O vacancy near the HfO2/SiO2/Si0.5Ge0.5(001) interface (Si0.5Ge0.5 strained to Si), 0.3 Å into the Si0.5Ge0.5 from interface 1, the upper (001) face of Si0.5Ge0.5 against SiO2, total charge 0, reaction: Si-Si + HF → Si-F + H-Si; r2SCAN+rVV10 (remark: one path at one site in one model; an end point may not be fully relaxed; more than one step, with one saddle converged; not checked against measurements); ΔE_TS vs. neutral site + HF(g): 1.11 eV